Computed values

CoNiSi4 (R-3m), under uniaxial strain of +1.5% in the [0001] direction
functional: DFT-PBEsol
lattice constant a: 3.756 Å
lattice constant c: 18.78 Å
density: 4.992 g/cm³
mean distance to the nearest neighbour: 2.302 Å
shortest distance from Ni to its first shell of neighbours: 2.323 Å
longest distance from Ni to its first shell of neighbours: 2.370 Å

TiTaSiGe (Pmm2), +1.6% isotropic strain within the (010) plane
functional: RPBE
calculated band gap: 0.00 eV

ordered W0.75Mo0.25O3 (P4), -1% isotropic strain within the (001) plane
functional: DFT-PBE
remark: doubtful
lattice constant c: 8.164 Å
shortest distance from W to its first shell of neighbours: 1.735 Å

InNbO4 (P-4m2), under 4 GPa pressure
functional: PBE0@PBE
calculated smallest direct gap: 5.094 eV

Cs2HgSe (Fm-3m)
functional: PBE+D3(BJ)
remark: without LO-TO splitting
highest zone-center phonon frequency: 78 cm⁻¹

ordered NbW0.5Mo0.5Se4 (Pmm2)
functional: DFT-r2SCAN
remark: doubtful
density of states within about 0.4 eV of the Fermi level: 0.453 states/eV per atom

ordered Ge0.125Si0.875 (Pm)
functional: DFT-PBE
bulk modulus: 85 GPa

GeSi3O8 (C2/m), -2.4% biaxial strain in the (001) plane
functional: DFT-r2SCAN
calculated smallest direct gap: 5.248 eV

Ge5C7 (P3m1), under 2 GPa pressure
functional: GFN1-xTB (tight binding)
volume: 11.4 Å³ per atom

KMgBi (P4/nmm), +1.5% shear strain between [100] and [001]
functional: DFT-PBE
mean distance to the nearest neighbour: 3.236 Å
shortest distance from Bi to its first shell of neighbours: 3.015 Å
longest distance from Bi to its first shell of neighbours: 3.025 Å

L10 PtZn (P4/mmm), under 9 GPa pressure
functional: DFT-PBE
calculated band gap: 0.00 eV

HfZrN2 (Pmmn)
functional: PBE+rVV10L
remark: doubtful: it includes the strain energy of another functional's geometry
formation energy: -1.82 eV per atom

Sn2GeC (Pm)
functional: DFT-PBE
mean distance from the C site to its 4 nearest neighbours: 2.105 Å

rock-salt PbTe
functional: DFT-PBE
shear modulus (Hill average): 24.25 GPa
Young's modulus (Hill average): 60.16 GPa
elastic constant C11: 104.9 GPa
elastic constant C12: 5.52 GPa
elastic constant C44: 14.33 GPa
experimental value: shear modulus 22.6 GPa, Young's modulus 58 GPa, C11 107.95 GPa (altaite, 298 K), C12 7.68 GPa (302 K, ultrasonic pulse-echo), C44 13.43 GPa (rock salt, 300 K)

NbWSSe3 (P3m1)
functional: r2SCAN+D3(BJ)
density of states within about 0.2 eV of the Fermi level: 0.470 states/eV per atom

ordered Sn0.2Si0.8 (R-3m), -1.2% isotropic strain within the (10-10) plane
functional: PET-OMat-S (machine-learned potential)
energy relative to the unstrained cell: 3.168 meV/atom
mean in-plane stress, positive in tension: -1.836 GPa

Zr2Br3Cl5 (P1), +1% biaxial strain in the (001) plane
functional: DFT (LDA)
calculated smallest direct gap: 2.977 eV

ordered In0.5Ga0.5Se (P-6m2)
functional: PBE+D3(BJ)
elastic constant C33: 35.90 GPa
elastic constant C44: 9.08 GPa
Poisson's ratio (Hill average): 0.279

TiSSe, 2D sheet
functional: GFN1-xTB (tight binding)
lowest optical phonon at the zone centre (negative if imaginary): 159.6 cm⁻¹

MnVO2S2 (Pm), under 12 GPa pressure
functional: PET-OMat-S (machine-learned potential)
remark: doubtful: it relaxed to a cell whose proportions differ from the given one's by over 8%
volume: 13.2 Å³ per atom

HfPtSi (F-43m)
functional: DFT-r2SCAN
calculated band gap: 1.41 eV

InAuH2O4 (Pm), lattice fixed to that of YAuH2O4
functional: DFT-PBE
calculated band gap: 0.00 eV

HfTi3O8 (Cmmm)
functional: DFT-PBE
remark: doubtful
mean electron effective mass: 1.04 electron masses

InGaAlN3 (Cc)
functional: PBE+D3(BJ)
hole mass (harmonic mean over directions): 0.469 m_e